We ran LAK on r²SCAN geometries on an O atom (bonded to 1 Ga and 2 Zn at 1.83 to 1.96 Å) in InGaZnO4 in the amorphous state (defect-free, quenched sample 2) (remark: such values missed their lab check; a learned potential made the glass) and found that its C_Q (e²qQ/h) of ¹⁷O is 4.80 MHz.